Simulation summary

## gaseous Pt(PF3)4, name: tetrakis(trifluorophosphine)platinum
ωB97X-D3(BJ) results
distance from central Pt to ligand P: 2.228 Å
minimum bond angle θ(P–Pt–P): 109 °
θ_max(P–Pt–P): 110 °

## gaseous Pt(PMe3)2
PBE0-D3(BJ) results
interatomic distance between the central platinum atom and the phosphorus atom of the ligand: 2.228 Å
intrinsic atomic orbital charge on the central Pt: -0.49 e
Bader charge of the central Pt atom: -0.54 e